Calculated properties

Ti5Si3N (space group P63/mcm, #193) by r²SCAN => G 130 GPa, modulus of elasticity in tension 312 GPa
potassium niobium oxide KNbO2 (space group P21/m, #11) by r²SCAN+rVV10 => G 75 GPa, modulus of elasticity in tension 190 GPa
MgRu4Os2Al2Si7 (space group P-1) by r²SCAN => G 123 GPa, modulus of elasticity in tension 307 GPa
magnesium gallium sulfide Mg11Ga18S36 (space group P1, #1) by r²SCAN => G 20 GPa, modulus of elasticity in tension 50 GPa